| compound | space group | case | method | result | expt. |
|---|---|---|---|---|---|
| Y2AgO4 | I4/mmm | at 4 GPa | PBEsol | a 3.972 Å; lattice constant c 11.25 Å; calculated density 6.543 g/cm^3; average nearest-neighbor distance ⟨dNN⟩ 2.141 Å; minimum first-shell coordination distance d_min of Y 2.258 Å; longest Y bond length in the first coordination shell 2.258 Å | - |
| W₂NbCN₂ | P3m1, No. 156 | - | r2SCAN | a 3.101 Å; lattice constant c 18.10 Å; calculated density 11.03 g/cm^3; average nearest-neighbor distance ⟨dNN⟩ 1.965 Å; minimum first-shell coordination distance d_min of C 1.959 Å; longest C bond length in the first coordination shell 2.051 Å | - |
| cubic CsPbBr3 | Pm-3m | - | r2SCAN | a 5.934 Å; calculated density 4.609 g/cm^3; average nearest-neighbor distance ⟨dNN⟩ 3.213 Å | a = 5.874 Å (perovskite, high-temperature form); CsPbBr3 (orthorhombic, Pnma): density = 4.87 g/cm³ (300 K) |
| ordered PbS₀.₂₅Se₀.₇₅ | R3̄m, No. 166 | - | PBEsol | a 4.280 Å; lattice constant c 41.92 Å; calculated density 8.225 g/cm^3; average nearest-neighbor distance ⟨dNN⟩ 3.016 Å; minimum first-shell coordination distance d_min of S 2.969 Å; longest S bond length in the first coordination shell 2.969 Å | - |